First-principles data

r2SCAN on PBEsol geometries run on cobalt disilicide in Fm-3m, No. 225, randomly placed interstitial C atoms, 2.9 per 100 host lattice sites, initially placed at the site picked by a machine-learned interatomic potential (remark: the interstitials may not be on their most stable site; not fully relaxed) finished: ΔE per interstitial, if relaxed instead from a start near Co sites with those atoms pushed between the sites = -0.19 eV, energy change per interstitial when started instead from the DFT-search site = -0.13 eV